First-principles data

r2SCAN predicts that an Na atom inserted into amorphous Si2N2O (defect charge +1, ensemble average over cells) (remark: a learned potential made the glass) has a QTAIM charge of Na at the transition state of migration of 0.86 e, a total spin magnetic moment at the top of the migration barrier of 0 μ_B, a nearest-neighbor distance of Na at the transition state of migration of 2.10 Å and a strain energy of the amorphous host at the migration saddle point of 1.07 eV.

r2SCAN gives NaCl (space group Fm-3m) a Bader charge of Na (on the site beside 6 Cl) of 0.88 e and a Bader charge of Cl (on the site beside 6 Na) of -0.88 e.

r2SCAN gives vacancy-mediated Na diffusion in TiN (space group Fm-3m) (on the Ti sublattice, in a pair with one Ti vacancy) a QTAIM (Bader) net atomic charge of Na at the saddle point of 0.80 e, a Na magnetic moment at the saddle point of 0.0 μ_B, a defect relaxation volume in the saddle-point configuration of 4.9 Å3, a shortest Na-N interatomic distance at the saddle point of 2.12 Å and a shortest Na-Ti interatomic distance at the saddle point of 2.33 Å.

r2SCAN gives migration of the Na interstitial in AlTiN2 (space group I41/amd) (chemically ordered alloy) a sodium Bader net charge in the minimum-energy state of 0.78 e, a magnetic moment of Na in the lowest-energy state of 0.0 μ_B, a relaxation volume in the lowest-energy state of 21.4 Å3, a minimum Na-N distance in the ground state of 2.03 Å, a minimum Na-Al distance in the ground state of 2.07 Å and a minimum Na-Ti distance in the ground state of 2.63 Å.

r2SCAN gives an extra Na atom in hydrogenated amorphous silicon carbonitride (SiCN:H) with 39% H (charge +1, mean over cells) (remark: the glass is a bond-switching model) a Bader atomic charge of Na at the migration starting point of 0.90 e, a net spin moment at the initial site of the migration path of 0 μ_B, a first-neighbor distance of Na at the starting point of the migration path of 2.37 Å and an elastic strain energy of the glass network at the start of migration of 0.35 eV.

r2SCAN gives interstitial Na at the prismatic stacking fault on (11-20) in ZnO (space group P63mc) (with a shift of 1/2[1-101], charge +1) a QTAIM charge of Na at the energetically most favorable site in the fault of 0.86 e, a nearest-neighbour distance of Na at the lowest-energy site in the fault of 2.297 Å, a sodium Bader net charge away from the fault (bulk-like site) of 0.82 e and a Na nearest-neighbour distance far from the fault plane of 2.152 Å.

r2SCAN+rVV10 gives Na adatom on free-standing 1H-MoS2 monolayer with a MoS_3 vacancy cut from the upper face, one Mo removed with three of its S neighbours (adsorbed from above) a q_Bader(Na) of 0.89 e, a local magnetic moment on the Na atom from Hirshfeld partitioning of 0.01 μ_B, a net spin moment of 1 μ_B, a nearest-neighbour Na–S distance of 2.95 Å and a nearest-neighbour Na–Mo distance of 3.25 Å.

r2SCAN predicts that Na interstitial at the (111) coherent twin boundary in InAs (space group F-43m) (rotational twin, charge state +1) has a QTAIM charge of Na at the energetically most favorable site in the fault of 0.82 e, a nearest-neighbour distance of Na at the lowest-energy site in the fault of 2.875 Å, a sodium Bader net charge away from the fault (bulk-like site) of 0.80 e and a Na nearest-neighbour distance far from the fault plane of 2.714 Å.